r2SCAN + Boltzmann transport with electron-phonon scattering run on orthorhombic Ni₅Al₃ (Cmmm, no. 65), axes c < a < b (remark: this method missed its lab check on Hall coefficients for a constant mean free path) finished: ordinary R_H at 295 K (H ∥ a, low-field limit, negative if electron-like) = -1.34 ×10⁻¹⁰ m³/C, weak-field ordinary Hall coefficient at 295 K with the magnetic field along the b axis = -3.07 ×10⁻¹⁰ m³/C, ordinary Hall resistivity per unit field ρ_H/B at 295 K for weak B along c (negative for electron-like conduction) = -0.377 ×10⁻¹⁰ m³/C, ordinary R_H at 295 K (low-field limit, directional average, negative if electron-like) = -1.60 ×10⁻¹⁰ m³/C, lattice-scattering-limited Hall mobility at 295 K based on averages over directions = 13 cm2/V·s
LAK + Boltzmann transport with a constant mean free path run on cubic Laves phase YIr₂, r2SCAN structure (remark: the same calculation in r2SCAN missed its lab check; the mean Hall coefficient's sign depends on the scattering that is assumed) finished: weak-field ordinary Hall coefficient at 295 K = 6.62 ×10⁻¹⁰ m³/C